First-principles data

crystal & symmetry & case & experimental value & functional & remark & result \\
\hline
MnFeNi$_6$ & P4/mmm & -0.75% (001) biaxial strain & - & DFT-PBE & - & strain normal to the (001) plane 0.826 % \\
ordered AlAs$_{0.5}$Sb$_{0.5}$ & P-4m2 & - & - & PET-OMAD-S+D3(BJ) (machine-learned potential) & - & bulk modulus 62 GPa \\
TaNb$_2$VO$_{10}$ & P4mm & - & - & PW91 & - & theoretical band gap 0.23 eV \\
Co$_3$Cu$_3$Al$_2$ & R-3m & - & - & DFT-PBE & doubtful: it includes the strain energy of another functional's geometry & energy of formation -0.11 eV per atom \\
LiInO2 & P63/mmc & - & - & DFT-PBEsol & - & volume 13.5 Å³ per atom \\
diamond cubic Sn & - & +1.5% (001) biaxial strain & unstrained Sn (α, Fd-3m): band gap 0.0 eV (300 K) & r2SCAN+SOC & - & theoretical band gap 0.00 eV \\
Ca2Ru2N3F3 & Fmm2 & - & - & DFT-PBE & - & density 3.513 g/cm³; mean distance to the nearest neighbour 2.006 Å; lattice constant a 7.536 Å; lattice constant b 13.06 Å; lattice constant c 7.322 Å; mean distance from the Ca site to its 2 nearest neighbours 2.237 Å \\
PtCu$_3$Sn$_4$ & P2/m & +2% (010) biaxial strain, out-of-plane dimension fixed & - & DFT (LDA) & - & density of states within about 0.2 eV of the Fermi level 0.347 states/eV per atom; energy relative to the unstrained cell 10.70 meV/atom; mean in-plane stress, positive in tension 4.340 GPa \\
ordered MoSe$_{0.25}$Te$_{1.75}$ & Pm & - & - & rev-vdW-DF2 & - & hole mass (harmonic mean over directions) 2.034 m_e \\
InAlS$_3$ & Cm & - & - & rSCAN & doubtful: it includes the strain energy of another functional's geometry & energy of formation -0.94 eV per atom \\
RhCo$_4$Ag & P-6 & +4.5% (10-10) biaxial strain, out-of-plane dimension fixed & - & DFT-PBE & - & mean distance to the nearest neighbour 2.559 Å; shortest distance from Rh to its first shell of neighbours 2.618 Å; longest distance from Rh to its first shell of neighbours 2.760 Å \\
ordered Sn$_{0.375}$Ge$_{0.625}$S$_{0.5}$Se$_{0.5}$ & - & atomically thin sheet, +1% in-plane biaxial strain & - & DFT-PBEsol & - & hole mass (harmonic mean over directions) 0.226 m_e; energy relative to the unstrained cell 1.289 meV/atom; mean in-plane stress, positive in tension 1.118 N/m \\